DFT results

formula	symmetry	method	⟨d⟩ from the Ga site to its 4 NNs [Å]
monoclinic ordered In$_{0.5}$Ga$_{0.5}$P$_{0.25}$Sb$_{0.25}$As$_{0.5}$	Pm, no. 6	r²SCAN	2.513